We ran HSE06 hybrid DFT on orthorhombic LaYO3 [Pnma] and found that its calculated smallest direct gap is 6.36 eV, its theoretical density is 6.04 g/cm³ and its E_compound − E_competing phases is 31 meV atom⁻¹. When Ba3CrO5 [I4/mcm] is calculated with r2SCAN meta-GGA, the shear modulus μ is 38 GPa and the modulus of elasticity is 99 GPa. When tetragonal silver cadmium indium selenide AgCdInSe₃ [I4̄2d] is calculated with r2SCAN+rVV10, the magnetic moment per atom is 0.00 μB per atom. When the cubic tungsten molybdenum germanide W₇Mo₂₄Ge (311) surface [Fm3̄m] is calculated with r2SCAN meta-GGA, the surface energy σ is 3.36 J m-2. When the cubic Cs₃Co(NO₂)₆ (111) surface [Fm3̄] is calculated with HSE06, as a correction to r2SCAN+rVV10 (remark: about 1.6 eV more on a face of like energy), the IP_HSE06 is 6.30 eV and the electron affinity χ of the lowest-energy surface calculated with HSE06 is 1.74 eV. We ran r2SCAN+rVV10 on rhombohedral calcium sulfide Ca₄S₃ [R3̄m] and found that its bulk modulus B0 is 48 GPa. When tetragonal intermetallic GdMgTl₂ [P4/mmm] is calculated with r2SCAN meta-GGA, the E_f is -0.33 eV per atom. We ran r2SCAN+rVV10 on the (112) surface of Ru2TaGe [I4/mmm] and found that its workfunction is 4.53 eV. We ran r2SCAN+rVV10 on cubic intermetallic NiGaSn [F4̄3m] and found that its theoretical density is 8.05 g/cm³, its E_compound − E_competing phases is 35 meV atom⁻¹, its cohesion energy is 4.06 eV per atom and its density of states at the Fermi energy is 0.31 per eV per atom. We ran HSE06 hybrid DFT on tetragonal lithium zinc aluminum selenide LiZn₂AlSe₄ [I4̄2m] and found that its calculated smallest direct gap is 3.10 eV and its bandgap calculated with spin–orbit coupling (SOC) is 2.98 eV. We ran r2SCAN meta-GGA on the (110) surface of Sc16MgCo24Ir7 [C2/m] and found that its surface energy σ is 2.07 J m-2. When orthorhombic intermetallic HfTi [Cmcm] is calculated with r2SCAN meta-GGA, the theoretical density is 9.47 g/cm³, the E_compound − E_competing phases is 33 meV atom⁻¹, the cohesion energy is 5.50 eV per atom and the density of states at the Fermi energy is 0.87 per eV per atom. We ran r2SCAN meta-GGA on orthorhombic yttrium hafnium nitride Y₃HfN₄ [Cmmm] and found that its E_f is -1.97 eV per atom. When the orthorhombic manganese cobalt germanide Mn₃Co₄Ge₆ (111) surface [Cmm2] is calculated with r2SCAN meta-GGA, the surface energy σ is 1.32 J m-2. We ran RPBE on ThSi [Pnma] (remark: +1.64 eV on another face) and found that its RPBE adsorption energy of H relative to that of Cl is 1.99 eV. When ZnSO4 [F-43m] is calculated with HSE06 hybrid DFT, the calculated smallest direct gap is 6.55 eV. We ran HSE06 hybrid DFT on BiCu4Rh3(SO4)8 [C2/m] and found that its magnetic moment per atom is 0.00 μB per atom. When the (112) surface of BaZrO3 [I4/mcm] is calculated with r2SCAN meta-GGA, the surface energy σ is 1.32 J m-2. When the σ-Ta₁₁Al₄ (111) surface is calculated with r2SCAN meta-GGA, the surface energy σ is 2.53 J m-2. When tetragonal silver cadmium indium selenide AgCd₂InSe₄ [I4̄2m] is calculated with DD-r2SCANH with spin-orbit coupling, the DD-r²SCANH Eg(min. direct) − Eg(fundamental) is 0.00 eV. We ran RPBE on hexagonal copper silicide Cu₃Si [P6₃/mmc] and found that its RPBE ΔE_ads(*H) is -0.02 eV. When KAg2AsSe4 [I222] is calculated with HSE06 hybrid DFT, the calculated band gap Eg is 0.47 eV. We ran r2SCAN meta-GGA on cubic Hf₈Nb₂₄C₃₁F [Pm3̄m] (spin polarisation off) and found that its theoretical density is 9.04 g/cm³, its cohesion energy is 7.71 eV per atom and its density of states at the Fermi energy is 0.362 per eV per atom. When orthorhombic BiSbS₃ [Pnma] is calculated with an optimally tuned hybrid (PBE-based, with a spin-orbit correction), the calculated Eg,dir − Eg,fund (OT hybrid functional) is 0.00 eV. We ran r2SCAN meta-GGA on the monoclinic Cu₂MgSiTe₃S (010) surface [Cm] (remark: on (010), next to Cu) and found that its r2SCAN H₂* dissociation barrier is 0.72 eV, its ΔE‡_diss from H₂(g) (r²SCAN) is 0.589 eV and its energy of the H₂ dissociation transition state with the r2SCAN functional is 0.59 eV. We ran r2SCAN meta-GGA on orthorhombic platinum tin antimonide Pt₃Sn₂Sb [Cmcm] and found that its theoretical density is 12.79 g/cm³, its E_compound − E_competing phases is 1 meV atom⁻¹, its cohesion energy is 4.90 eV per atom and its density of states at the Fermi energy is 0.39 per eV per atom. When the (100) surface of B20 NiSi [P213] (no spin) is calculated with DFT (PBEsol), the workfunction is 4.75 eV. As measured, NiSi (Pnma) has a work function of 4.82 eV. When the C15 CaPt₂ (111) surface [Fd3̄m] is calculated with r2SCAN meta-GGA, the workfunction is 3.03 eV. When tetragonal intermetallic SrMg₄Ag₂ [P4₂/mnm] is calculated with r2SCAN meta-GGA, the E_f is -0.20 eV per atom. We ran r2SCAN meta-GGA on the monoclinic YZn₈In₇Al₈O₃₂ (021) surface [C2/m] and found that its ionization potential (IP) is 6.38 eV. We ran r2SCAN meta-GGA on monoclinic zirconium molybdenum antimonide ZrMoSb₄ [Cm] and found that its E_f is -0.30 eV per atom. When rhombohedral TlIn₇(AsF₆)₈ [R3̄] is calculated with r2SCAN meta-GGA, the E_f is -2.26 eV per atom.